Task: estimate the DFT-r2SCAN result for a crystalline Ta3NbN4 electrode on a-HfO2, interfacial oxygen 2 nm⁻² (remark: a learned potential made the glass; this method failed its lab check).
Answer: metal gate effective work function 4.073 eV

Task: estimate the r2SCAN+rVV10 result for Cu (001)/V-terminated V2AlC (0001) (211 MAX structure).
Answer: interfacial work of separation 4.46 J m-2, metal–substrate work of adhesion Wa (not exceeding 2σ_metal) 4.04 J m-2, Young–Dupré contact angle 0 deg and equilibrium interfacial distance d0 2.08 Å